We ran HSE06+D3 on ThSi2-type USi$_{2}$ and found that its spin moment of U is 2.23 μB.
We ran PBE+D3 on USi$_{3}$ in Pm$\bar{3}$m and found that its spin moment of U is 0.00 μB.
In the lab, UO2 (Fm-3m) shows an ordered moment of 1.82 μB (for U, neutron diffraction). When fluorite UO$_{2}$ is calculated with rVV10, the spin moment of U is 1.66 μB.
When URu2Si2 (I4/mmm) is measured, the ordered moment is 0.03 μB (CeCu2Si2 type, for U). When URu2Si2 in I4/mmm is calculated with rVV10, the spin moment of U is 1.93 μB.